First-principles data

Within r2SCAN+U, NaCrO3 [Pnma] is found to have a density of 4.13 g/cm³.
BiBr [C2/m] was studied in r2SCAN+rVV10, where its density equals 6.91 g/cm³, its energy above competing phases equals 15 meV/atom and its cohesive energy equals 2.52 eV/atom.
LuAsO₃ [Pnma] was studied in r2SCAN+rVV10, where its density equals 7.60 g/cm³, its energy above competing phases equals 70 meV/atom and its cohesive energy equals 5.85 eV/atom.
Within DFT (r2SCAN), Rb2NaCuF6 [Fm-3m] is found to have a density of 4.23 g/cm³, an energy above competing phases of -54 meV/atom and a cohesive energy of 3.77 eV/atom.